When NbAl5 in No. 8 is calculated with r²SCAN, the average of the 12 shortest interatomic distances from the Nb site is 2.836 angstrom. We ran r²SCAN on Ti4NbWAl6 in No. 12 and found that its average of the 12 shortest interatomic distances from the Nb site is 2.824 angstrom.